First-principles data

L21 AlFe2Mn, on the lattice of VFe2Al by r2SCAN → average vF 1.940 10⁵ m/s, maximum atom-resolved spin moment 2.337 Bohr magnetons